{"compound": "C12H8O4S4", "space_group": "C222_1", "system": "(001) in-plane biaxial strain of -2.4%", "method": "r2SCAN+D3(BJ)-ATM", "calculated band gap [eV]": 1.57}
{"compound": "dinickel boride", "space_group": "I4/mcm", "method": "SCAN", "calculated band gap [eV]": 0.00, "experiment": "band gap 0 eV (metallic, no gap)"}
{"compound": "Cs2VI5Br", "space_group": "I4mm", "method": "HSE", "calculated band gap [eV]": 1.10}
{"compound": "C7H5As", "space_group": "Pc", "method": "HISS+SOC", "calculated band gap [eV]": 3.09}
{"compound": "NbSeS", "space_group": "R-3m", "method": "HSE06+D3(BJ)", "calculated band gap [eV]": 0.00}
{"compound": "CdS6Zn5", "space_group": "R3", "system": "uniaxially strained by +1.5% along [11-20]", "method": "r²SCAN", "calculated band gap [eV]": 2.44}
{"compound": "AlO2SY", "space_group": "P4mm", "system": "(001) in-plane biaxial strain of -3.6%, no out-of-plane cell relaxation", "method": "DFT-LDA", "calculated band gap [eV]": 3.43}
{"compound": "V3Ru2", "space_group": "C2/m", "method": "HSE", "calculated band gap [eV]": 0.00}